Simulation summary

compound & system & theory & smallest bond length d(Cu–Cu) [Å] & longest Cu-Cu bond distance [Å] & Cu(surface)-Al(adsorbate) bond distance [Å] \\
\hline
uncovered (111) face of copper & surface Cu atom (bonded to 9 Cu, and to Al of the adsorbate; 0.1 Å below the adsorbate-free surface's top heavy atom) beside intact adsorbed AlMeCl2, coverage 1.14 per nm² & r2SCAN+rVV10 & 2.47 & 2.54 & 2.48 \\